DFT results

InGa2N2As (P3m1) (+3.6% biaxial strain in the (10-10) plane, other dimensions held) was studied in r2SCAN meta-GGA, where its density of states within about 0.2 eV of the Fermi level equals 0.105 states/eV per atom, its energy relative to the unstrained cell equals 32.77 meV/atom and its mean in-plane stress, positive in tension equals 8.072 GPa.